DFT results

crystal	case	theory	remark	electron work function (EWF) with adsorbate [eV]
clean (111) surface of copper	intact adsorbed Ge(OMe)4, coverage 1.14 per nm²	r2SCAN on r2SCAN+rVV10 geometries	at best metastable, as a reacted form is lower	4.28